Al3Zr (Pm-3m), Al on Zr's site paired with one Zr vacancy by PBEsol (remark: the same calculation in r2SCAN missed its lab check on diffusion in compounds) → effective E_f of the defect in stoichiometric material at 300 °C 2.42 eV
free pair of neutral scandium and strontium atoms, lowest electronic state found, relative to the separated-atom limit by scalar-relativistic PBE0 (remark: not checked against measurements) → interatomic potential energy U(r) at r = 1.2 Å 62.01 eV, interatomic potential energy U(r) at r = 1.3 Å 42.42 eV, interatomic potential energy U(r) at r = 1.4 Å 29.23 eV, interatomic potential energy U(r) at r = 1.5 Å 20.21 eV, interatomic potential energy U(r) at r = 1.6 Å 14.00 eV, interatomic potential energy U(r) at r = 1.8 Å 6.861 eV
amorphous oxide with a metal composition of In:Ga:Zn = 1:1:4, In atom (bonded to 6 O; 2.79 Å from the defect) at interstitial H (charge +1; as a hydroxyl; nearest metals Zn at 2.5 Å, In at 2.6 Å, Ga at 2.7 Å, In at 2.8 Å and Zn at 2.9 Å) by r2SCAN (remark: not checked against measurements; a learned potential made the glass; without the cell's charged background, about 0.2 eV higher per unit of positive charge; with the core hole its sign may differ) → initial-state ΔBE(In 1s) vs. the In mean in the defect-free film 0.09 eV, defect-induced initial-state shift in the In 1s binding energy of the same atom 0.07 eV
bare, unpassivated (0001) surface of the α polymorph of Al₂O₃, Cl atom (bonded to Si, and to Al of the surface) of intact adsorbed SiCl4, adsorbed at a surface density of 0.73 × 10¹⁴ per cm² by r²SCAN ΔSCF on r²SCAN+rVV10 geometries (remark: its lab check passed, but had no case like this; at best metastable, as a reacted form is lower) → Cl 2p3/2 core-electron binding energy (CEBE) from the adsorbate-free substrate's vacuum level on a scale anchored to one measured line 206.79 eV
2H-tungsten diselenide, N_{Se}-Hᵢ pair, 2H polytype, at the measured lattice, charge 0, C3v symmetry, local vibrational mode: the 4th highest of 5, 2-fold degenerate by r2SCAN → fraction of the mode's kinetic energy localized on the defect's N atom 0.87, fraction of the mode's kinetic energy localized on the defect's H atom 0.09
the intermediate in the aqueous cleavage of the Si-O bond of Si(OH)3-OSiH3 (a cluster model of SiO2) by water (helped by F⁻), 3 further explicit waters, etchant at 1 mol/L, associative path; at this point: adduct by B3LYP-D4/C-PCM → d(Si–O) for the bond to the leaving group 1.767 Å
WO2Br adsorbed on W(110) by optB88-vdW//rev-vdW-DF2 (remark: the same calculation in rev-vdW-DF2 missed its lab check) → ΔE_ads (negative for stable adsorption) -5.31 eV, formation energy taking W(s), HBr(g), H₂O(g) and H₂(g) as the reference states -3.93 eV
O₂ on OH/H-terminated Ge(100)-(2×1), one of each per dimer, with the OH groups all on one side of the dimer row, associative (non-dissociative) adsorption at 0.78 nm⁻² by r²SCAN+rVV10 (remark: at best metastable, as a reacted form is lower in r2SCAN+rVV10; a bond of the surface opens) → net QTAIM charge of the adsorbate -1.29 e, adsorption-induced change in vacuum level, ΔE_vac 0.25 eV, unsigned net spin moment of the adsorbate by Hirshfeld population analysis 0.00 Bohr magnetons
gas-phase reaction CH3NC(CH3)NCH2 → CH3CNCH3 + CH2N by ωB97M(2)//PBE0-D3(BJ) (remark: not checked against measurements) → ΔH_rxn at 298 K 315.8 kJ mol⁻¹
CH₃N(C)CH₂C + O → CH₃N(C)CHC + OH reaction with all species adsorbed on Ni(111) by harmonic transition-state theory on r²SCAN+rVV10//rev-vdW-DF2 (remark: the same calculation in rev-vdW-DF2 missed its lab check on barriers) → log10 of the site-normalized forward rate constant in s⁻¹ at unit coverages, 200 °C 4.2, log10 of the site-normalized forward rate constant in s⁻¹ at unit coverages, 300 °C 5.7, log10 of the site-normalized forward rate constant in s⁻¹ at unit coverages, 400 °C 6.8, log10 of the reverse rate constant in s⁻¹ at 300 °C, per site at unit coverages 4.8
gaseous Ir(CH2CHCH2)(SiH3)2(CO)3 by ωB97X-D3(BJ) → electric dipole magnitude 2.42 D
gas-phase reaction SiH(CH₃)₃ + CH₃OH → Si(CH₃)₃(OCH₃) + H₂ by r²SCAN-D4//ωB97X-D3(BJ) (remark: the same calculation in ωB97M-V missed its lab check on activation energies) → ΔH‡ (298 K, singlet path, vs. separated reactants) 126.4 kJ mol⁻¹
O at an interstitial site in low-density amorphous InGaZnO₄, ρ = 4.75 g cm⁻³, site of a peroxide dumbbell at defect charge 0, one O lying 1.92 Å from Zn and 2.20 Å from In, its partner 2.14 and 2.31 Å from two In atoms, Fermi level at EC, half of one O₂ molecule as reference by DD-PBE0 (remark: a learned potential made the glass; not checked against measurements, and a related check on crystals missed; a single hole may be bound too weakly; one site in one model; includes a lasting rearrangement of the glass) → E_form, charge state -1 -0.18 eV
zinc-blende Si₀.₅Ge₀.₅, Ga_{Si}-Sb_{Si} pair, ordered phase of the alloy, minimum-energy defect configuration at each q by HSE06 (remark: not checked against measurements) → lowest eigenvalue of the elastic dipole tensor in charge state 0 (positive for lattice expansion) 8.6 eV, second-largest principal component of the elastic dipole tensor for charge state 0 (positive if the defect expands the lattice) 8.8 eV, elastic dipole tensor, max. principal value (q = 0, > 0 for expansion) 9.0 eV
GaN (P63mc) with Sn on 2.08% of the Ga sites (9.2×10²⁰ cm⁻³), periodic array of neutral dopants, at the undoped r2SCAN lattice, no spin-orbit coupling by HSE06 on r²SCAN geometries (remark: this method missed its lab check) → εF − εv 4.124 eV, doping-induced increase in optical bandgap 1.093 eV, optical m* for n-type carriers 0.418 m0, ωp (unscreened) 1.74 eV
an O vacancy in amorphous In-Ga-Zn oxide (In:Ga:Zn = 1:4:1), 174-atom sample no. 1 by r²SCAN + transition-state theory (remark: a learned potential made the glass; not checked against measurements; corrected for the glass's own relaxation; a lower path may be missing) → trap-limited defect diffusivity at 100 °C as log10(D in cm²/s), EF at the CBM, trapping in charge state 0 -30.7, trap-limited defect diffusivity at 200 °C as log10(D in cm²/s), EF at the CBM, trapping in charge state 0 -24.9, trap-limited defect diffusivity at 300 °C as log10(D in cm²/s), EF at the CBM, trapping in charge state 0 -21.1, trap-limited defect diffusivity at 400 °C as log10(D in cm²/s), EF at the CBM, trapping in charge state 0 -18.5
free pair of neutral zirconium and osmium atoms, lowest electronic state found, relative to the separated-atom limit by scalar-relativistic ωB97M-V (remark: not checked against measurements; lacks spin-orbit coupling, which matters here) → interatomic potential energy U(r) at r = 1.1 Å 132.7 eV, interatomic potential energy U(r) at r = 1.2 Å 78.42 eV, interatomic potential energy U(r) at r = 1.3 Å 44.98 eV, interatomic potential energy U(r) at r = 1.4 Å 24.28 eV, interatomic potential energy U(r) at r = 1.5 Å 11.60 eV, interatomic potential energy U(r) at r = 1.6 Å 4.003 eV
methylated amorphous SiO₂ with 2.8 Si-CH₃/nm² and 1.4 OH/nm² (model of SiOCH), butanoic acid adsorbed, supercell area 1.45 nm², p_gas = 10 Pa by transition-state theory on HSE06-D3(BJ)//r²SCAN+rVV10 (remark: not checked against measurements; one patch of a glass that a learned potential made; the slab may have a lower form) → log10 of the equilibrium fractional coverage of the molecular (non-dissociated) precursor state at 250 °C, ignoring its reactions -4.9
H-covered diamond(001)-2×1, neutral N atom on C's site, slab model with a 1.01 nm² lateral cell by rev-vdW-DF2//r²SCAN+rVV10 (remark: r2SCAN+rVV10 missed its lab check; a carrier lies partly on the slab's underside) → segregation energy from the ninth atomic layer to the top atomic layer, with that site's H gone to the gas as ½ H2 (negative if favourable) -2.69 eV
In–P bond-breaking step in the wet etching of InP (modeled by the In(OH)₂(H₂O)-PH₂ cluster) by CH3COOH(aq), 3 additional explicit waters, etchant concentration 1 mol/L, via initial coordination of the entering group to the metal by ωB97M-V/SMD//B3LYP-D4 (remark: this method missed its lab check; the metal has fewer neighbors than in many solids, so may react far more easily than its film; the metal may hold too few waters; ωB97M-V's barriers on metals are below measured ones) → in vacuo electronic energy contribution to the free energy of activation at 25 °C 150.0 kJ mol⁻¹, continuum solvation correction ΔΔG_solv to the free-energy barrier at 25 °C -36.6 kJ mol⁻¹, ΔZPE‡ at 25 °C -14.7 kJ mol⁻¹, thermal correction to ΔH‡ at 25 °C (ZPE not included) -2.1 kJ mol⁻¹, −TΔ‡S (25 °C) 4.8 kJ mol⁻¹
w-Al₀.₈₃Sc₀.₁₇N:Ga with Ga at 8.33% of cation sites, σ = 0, monodomain, single SQS configuration, Al₃₆Sc₈Ga₄N₄₈ by r2SCAN (remark: not checked against measurements) → 33 component of the piezoelectric stress tensor e 1.80 C/m², 31 component of the piezoelectric stress tensor e -0.64 C/m², 15 component of the piezoelectric stress tensor e -0.28 C/m², clamped-film piezoelectric coefficient e31,f -1.38 C/m²
gas-phase reaction [InH2(OEt)]2 → 2 InH2(OEt) by CCSD(T)//PBE0-D3(BJ) (remark: not checked against measurements) → dissociation enthalpy ΔH at 298 K 215.4 kJ mol⁻¹
an adatom of Bi on free-standing monolayer PdSe2 (pentagonal) by rev-vdW-DF2 (remark: not checked against measurements) → E_form of the neutral state, Bi-rich limit (μ_Bi = bulk Bi) 0.86 eV
wurtzite GaN with Zn on 12.5% of the cation sites and W on 4.17% of the cation sites, stress-free, one quasi-random Ga40Zn6W2N48 cell by LDA (remark: the same calculation in r2SCAN+rVV10 missed its lab check) → in-plane optical dielectric constant (perpendicular to c) 6.30, ε∞ (E ∥ c) 6.66
12.5 cat% Al-doped polar orthorhombic HfO₂ (Pca21) with charge-compensating vacancies on 3.12% of the oxygen sites and dopants sequentially filling neighboring cation layers perpendicular to the c axis, crossing pathway (O through the cation planes, via Pbcm), uniform ferroelectric switching in a Hf₂₈Al₄O₆₂ supercell at zero stress by r²SCAN+rVV10 (remark: not checked against measurements) → switching barrier Eb 121.4 meV per formula unit, energy difference between the reversed and initial states at fixed dopant positions 0.0 meV per formula unit, spontaneous polarization Ps (half the switched charge along c) 74.7 μC/cm²
formation of HCl* and Al* from AlCl* and H* on the Al-terminated Al₃Ta (110) facet by harmonic transition-state theory on rev-vdW-DF2 (remark: this method missed its lab check on barriers; probably too high; only an estimate, as no saddle converged) → log10 of the site-normalized forward rate constant in s⁻¹ at unit coverages, 200 °C 2.7, log10 of the site-normalized forward rate constant in s⁻¹ at unit coverages, 300 °C 4.8, log10 of the site-normalized forward rate constant in s⁻¹ at unit coverages, 400 °C 6.4, log10 of the reverse rate constant in s⁻¹ at 300 °C, per site at unit coverages 12.4
e + CF₃CH₂OCF₂CHF₂ → CF₃ + CHF₂CF₂OCH₂+ + 2e (dissociative ionization, gas phase), parent molecule: 1,1,2,2-tetrafluoroethyl 2,2,2-trifluoroethyl ether by ωB97M-V//ωB97X-D3(BJ) → thermodynamic energy threshold E_thr at 0 K 11.89 eV
XeF₃ + F channel of gas-phase XeF₄ dissociation by B2GP-PLYP-D3(BJ)//ωB97X-D3(BJ) (remark: not checked against measurements) → bond dissociation energy at 0 K 2.33 eV
aqueous-phase deprotonation step [AsO(OH)₃] → [AsO₂(OH)₂]⁻ + H⁺ by LC-ωPBE-D3(BJ)/SMD//B3LYP-D4 with no outer waters and a literature proton hydration energy (remark: the same calculation in ωB97M-V/SMD missed its lab check; the method's mean absolute error on like measurements is 4.1 log units) → pK_a at 25 °C 5.6
reaction 1/4 TiSi2(s) + Ti(CH3)Cl3(g) → 1/2 SiC(s) + 1/2 TiC(s) + 3/4 TiCl4(g) + 3/2 H2(g) by rev-vdW-DF2 (remark: this method missed its lab check, putting depositions too far uphill) → ZPE-uncorrected reaction energy (electronic energies only) -0.47 eV, ΔrG at 200 °C, pi = 1 bar for every gas -1.20 eV, ΔrG at 300 °C, pi = 1 bar for every gas -1.30 eV, ΔrG at 400 °C, pi = 1 bar for every gas -1.40 eV
LiTaO3 (R3c), LiNbO3-type structure, in hydrostatic tension by RPBE → stress under hydrostatic tension at 0.8% mean linear strain 2.33 GPa, stress under hydrostatic tension at 2% mean linear strain 4.89 GPa, stress under hydrostatic tension at 4% mean linear strain 6.59 GPa, stress under hydrostatic tension at 5% mean linear strain 6.63 GPa, stress under hydrostatic tension at 6% mean linear strain 6.50 GPa, stress under hydrostatic tension at 8% mean linear strain 7.87 GPa
Si3Ge (P-4m2) with Te on 12.5% of the Ge sites (1.5×10²¹ cm⁻³), ordered alloy, periodic array of neutral dopants, at the undoped r2SCAN lattice, no spin-orbit coupling by TASK on r²SCAN geometries (remark: the same calculation in HSE06 missed its lab check; the sampled k-points may miss some valleys) → optical m* for n-type carriers 0.475 m0, ωp (unscreened) 2.96 eV